Simulation summary

The point defect N$_\text{i}$ in alpha-GaN (charge +1, spin 1, about Cs symmetry, nucleus: Ga with 4 N at 1.92 to 1.95 Å, 4.58 Å from the atom with the most spin, mean of 2 alike) was studied in PBEsol on HSE06 geometries, where its ⁶⁹Ga quadrupolar coupling constant C$_{Q}$ equals -6.54 MHz and its Voronoi spin population of the atom equals 0.004 electrons.